| Compound | Symmetry | Case | Functional | Remark | Total-energy difference E − E_I4/mmm [meV/atom] |
|---|---|---|---|---|---|
| cuprous fluoride | P6_3mc | - | SevenNet-l3i5 (machine-learned potential) | - | -37.85 |
| niobium(V) oxide | Pbam | - | WC | doubtful: it includes the strain energy of another functional's geometry | -70.51 |
| AgNaO | F-43m | - | DFT-r2SCAN | - | 291.9 |
| vanadium dioxide | Fm-3m | - | revPBE | doubtful: it includes the strain energy of another functional's geometry | 435.0 |
| strontium peroxide | Cmcm | - | DFT-PBEsol | - | 23.90 |
| CuRbO | I4/mmm | started as I-4m2 | SCAN | doubtful: it includes the strain energy of another functional's geometry | -0.01 |
| BaO2 | Fm-3m | - | DFT (LDA) | doubtful: it includes the strain energy of another functional's geometry | 911.2 |
| Ta2O5 | Pmmn | - | DFT-PBEsol | doubtful: it includes the strain energy of another functional's geometry | -148.9 |
| tungsten mononitride | C2/m | - | PET-OMAD-S (machine-learned potential) | doubtful | 0.09 |
| bcc copper | - | - | rSCAN | doubtful: it includes the strain energy of another functional's geometry | 1.13 |
| barium acetylide | C2/c | - | DFT-PBE | - | -13.09 |